{"compound": "In₇P₂As₂Sb₃", "space_group": "R3m, No. 160", "method": "DFT-HSE06", "formation energy from the elements [eV per atom]": -0.25}
{"compound": "Nb2W2CN", "space_group": "I-4m2", "method": "WC", "remark": "doubtful: it includes the strain energy of another functional's geometry", "formation energy from the elements [eV per atom]": -0.56}